Compound; Symmetry; Case; Theory; Remark; Result
Li₂MnFeO₄; I4̄m2; -; DFT-PBE; -; "density of states within about 0.2 eV of the Fermi energy 0.455 states/eV per atom; spin polarization near the Fermi level -44.09 %; max. atomic spin moment ms 3.755 μB"
BaMg₂Pb₂; P4/nmm; +1.5% biaxial strain in the (001) plane; TPSS; -; density of states within about 0.2 eV of the Fermi energy 0.285 states/eV per atom
Ni₆InAs; P4/mmm; -1.2% biaxial strain in the (100) plane; DFT-PBEsol; doubtful; density of states within about 0.2 eV of the Fermi energy 0.582 states/eV per atom
ScZrRu3Ni3; P-4m2; -; LDA (VWN); -; density of states within about 0.2 eV of the Fermi energy 1.012 states/eV per atom
RuCu; P6̄m2; -; BLYP; -; "density of states within about 0.2 eV of the Fermi energy 1.410 states/eV per atom; average Fermi velocity 3.310 10⁵ m/s"
HfTaSi₂; Pmmm; -; DFT (LDA); -; density of states within about 0.2 eV of the Fermi energy 0.520 states/eV per atom
AuCuSn₂; Imm2; -3% biaxial strain in the (100) plane; DFT (LDA); doubtful: the k-mesh, or the interpolation on it, may be too coarse; density of states within about 0.2 eV of the Fermi energy 0.356 states/eV per atom
TaWS₃Se; -; two-dimensional (2D) nanosheet, -2% uniaxial strain in its plane, at right angles to a shortest lattice vector; DFT-PBEsol; -; "density of states within about 0.2 eV of the Fermi energy 0.510 states/eV per atom; strain energy Es 4.653 meV/atom; uniaxial stress (tension positive) -2.384 N/m"
Hf3P2S3; P-62m; +0.5% biaxial strain in the (0001) plane; DFT-PBEsol; -; density of states within about 0.2 eV of the Fermi energy 0.146 states/eV per atom
PdNi; P3̄m1; -3% biaxial strain in the (0001) plane; DFT (r2SCAN); -; "density of states within about 0.2 eV of the Fermi energy 1.507 states/eV per atom; average Fermi velocity 2.679 10⁵ m/s; spin polarization near the Fermi level -73.17 %; max. atomic spin moment ms 0.888 μB"
WReS2Te2; P-6m2; at 6 GPa; DFT (LDA); -; density of states within about 0.2 eV of the Fermi energy 0.349 states/eV per atom
ZrHfCN; R3m; -; LAK; -; "density of states within about 0.2 eV of the Fermi energy 0.230 states/eV per atom; average Fermi velocity 8.735 10⁵ m/s"
face-centered cubic palladium; -; +0.5% uniaxial strain along [111]; DFT-PBE; -; "density of states within about 0.2 eV of the Fermi energy 2.251 states/eV per atom; average Fermi velocity 2.739 10⁵ m/s; strain energy Es 0.193 meV/atom; stress along the uniaxial loading direction (positive for tension) 0.811 GPa"
HfPdSi₄; Amm2; at 4 GPa; DFT-PBEsol; -; density of states within about 0.2 eV of the Fermi energy 0.490 states/eV per atom
BaSn; Cmcm; -; WC; -; density of states within about 0.2 eV of the Fermi energy 0.407 states/eV per atom
PrLuAgZn; P4mm; on the lattice of PrScAgZn; WC; doubtful; "density of states within about 0.2 eV of the Fermi energy 2.780 states/eV per atom; spin polarization near the Fermi level 76.07 %; max. atomic spin moment ms 2.226 μB"